Calculated properties

1. In₃Au₂PtY₃ (space group P-62m): r²SCAN+SOC density of electronic states g(E) within roughly 0.2 eV on either side of the Fermi level 0.428 states/eV per atom
2. Pt7Pd (space group Fm-3m), Au substituting for Pt (next to 12 Pt), 1 in 28: LDA (remark: doubtful: it includes the strain energy of another functional's geometry) energy of substitution 0.5 eV